Computed values

harmonic transition-state theory on RPBE//rev-vdW-DF2 gives the ligand dissociation step Al(C2H5)2(acac)(ad) → Al(C2H5)2(ad) + acac(ad) on the Al/Ir-terminated (110) face of IrAl (acac: acetylacetonate) (remark: a bond is so stretched that an adsorbate may be little more than its pieces; the barrier may be far too high, as the path may not begin at the reactant's lowest pose; the reactant is unbound in this method, so this means little) a log10 k_f(200 °C) in s⁻¹ of 10.8, a log10 k_f(300 °C) in s⁻¹ of 11.5 and a log10 k_f(400 °C) in s⁻¹ of 12.0.